Computed values

compound; symmetry; functional; shear elastic modulus [GPa]; Young's modulus of elasticity [GPa]; ν; ρ [g/cc]; K [GPa]; universal anisotropy index A^U; experiment
Er2Al; Pnma; r²SCAN; 34.3; 86.5; 0.26; 7.90; 60.1; 0.47; density 8.062 g/cm³ (X-ray density)